First-principles data

## ZnSiO3 [Imm2], started as Imm2
MACE-MPA-0 (machine-learned potential) results
enthalpy of formation: -2.20 eV/atom
measured: ZnSiO3 (phase not stated): formation enthalpy -1260 kJ/mol (298 K)

## Cs4ZrSnI12 [R-3m, no. 166]
MS2 results
remark: doubtful: it includes the strain energy of another functional's geometry
enthalpy of formation: -1.29 eV/atom

## Al4P2AsSb [Pm, no. 6]
PET-OMat-S+D3(BJ) (machine-learned potential) results
enthalpy of formation: -0.35 eV/atom

## Li2NbSbO6 [R3, no. 146], R3-ordered, unlike-pair fraction 77%
SevenNet-0 (machine-learned potential) results
enthalpy of formation: -2.07 eV/atom

## WMoO6 [P4cc, no. 103]
PBEsol results
enthalpy of formation: -2.11 eV/atom

## HfNiAl [P-62m, no. 189]
PBE results
enthalpy of formation: -0.65 eV/atom

## Sc3InGaN5 [I4mm, no. 107]
LDA results
remark: doubtful: it includes the strain energy of another functional's geometry
enthalpy of formation: -1.45 eV/atom

## InGaO3 [R32, no. 155]
LDA results
remark: doubtful: it includes the strain energy of another functional's geometry
enthalpy of formation: -1.93 eV/atom

## Hg2ZnTe3 [Imm2, no. 44]
PBE results
enthalpy of formation: -0.25 eV/atom

## CoCuSi2As2 [R3m]
AM05 results
remark: doubtful: it includes the strain energy of another functional's geometry
enthalpy of formation: -0.03 eV/atom

## InS [C2/m, no. 12]
r²SCAN+rVV10 results
remark: doubtful: it includes the strain energy of another functional's geometry
enthalpy of formation: -0.74 eV/atom
measured: InS (Pnnm): formation enthalpy -138.1 kJ/mol (298.15 K)

## TmNiGa4 [Cmcm]
PBE results
enthalpy of formation: -0.51 eV/atom

## Ti5Nb2N7 [C2/m, no. 12]
PET-OMat-S (machine-learned potential) results
enthalpy of formation: -1.54 eV/atom

## Ge5Si3 [P3m1]
PET-OMat-S (machine-learned potential) results
enthalpy of formation: 0.02 eV/atom

## Hf2SSe3 [P3m1]
PBE+D3(BJ) results
enthalpy of formation: -1.42 eV/atom

## CsRbTiCl6 [F-43m, no. 216]
PBE results
enthalpy of formation: -1.86 eV/atom